First-principles data

When Tm4Ir7Ge6 (space group Im-3m) is calculated with DFT (r2SCAN), the permittivity at 633 nm (ε1) is 20 and the permittivity at 633 nm (ε2) is 15.

We ran r2SCAN+U on RaFeTeO6 (space group P312) and found that its mean electron effective mass is 1.80 electron masses.